Computed values

## KFeSi2O6 (P1)
r2SCAN+U results
maximum local magnetic moment: 3.76 Bohr magnetons
magnetisation μ_0M: 0.00 T
E(lowest non-FM order) − E(FM): -102 meV per magnetic atom